Simulation summary

CuGa₃AsPTe₂ in I2₁2₁2₁, No. 24 by PET-MAD-S 1.6+D3(BJ) (machine-learned potential) -> cell volume per atom 23.9 Å³/atom
Ba₂Zn₂PAsO in Cm, No. 8, (010) face, thickness t = 8.1 Å by r2SCAN -> surface energy per unit area 0.84 J m⁻²
Pb₃Sn₃SSe₅ in P3m1, No. 156, neutral vacant Sn site (site 1 of 3), simulation box of 36 atoms by LDA -> theoretical gap between the highest occupied and lowest unoccupied levels 0.000 eV
InAuCuBi in P3m1, neutral Au vacancy, 36-atom cell, from the pure elements by PBEsol -> formation energy E_f 0.88 eV